First-principles data

Formula  Space group  System  Method  Calculated energy band gap [eV]  experimental value
monoclinic Co₂NiCu  P2₁/m  [100] axis strained uniaxially by -1.5%  HSE  0.00  -
AgSO3  P21/m  -  GW (G₀W₀@PBEsol)  2.51  -
monoclinic In₂Ga₂P₃As  Pm  +0.75% (001) biaxial strain  HSE06@PBE  0.90  -
hexagonal SiHF₃ (trifluorosilane)  P6₃  at 8 GPa  r2SCANh  10.30  -
cubic Pt₇Cu  Fm3̄m  +2% (001) biaxial strain  HSE  0.00  -
monoclinic LiAsO₂ (lithium metaarsenite)  P2₁/m  -  PBE0  4.63  -
tetragonal Pd₁₀Au₂SeS  I4/mmm  [001] axis strained uniaxially by +2%  M06-SX  0.00  -
KNiGaF6  P312  -  HSE  6.60  -
scheelite-type BaMoO4  I41/a  -1.5% uniaxial strain along [100]  GGA-PBEsol  4.01  unstrained BaMoO4 (scheelite, I41/a): optical gap 4.5 eV (powder, ball-milled 5 h at 500 rpm, crystallite size 24 nm, UV-Vis absorption)
orthorhombic HfZr₅GaSb₂  Amm2  -1% (001) biaxial strain  vdW-DF3-opt1  0.00  -
C2ZnN2  I-42d  -  r²SCAN  5.93  -
Ge6S3Se2Te  Cm  -1.2% biaxial strain in the (001) plane  HSE  0.33  -